Compound, Symmetry, Functional, Remark, Energy of mixing from Tl2Ga2SSe3 and Tl2Al2SSe3 in the P3m1 structure [meV/atom]
Tl6Al5GaS3Se9, "P31m, no. 157", MACE-MPA-0 (machine-learned potential), doubtful: it includes the strain energy of another functional's geometry, -1.386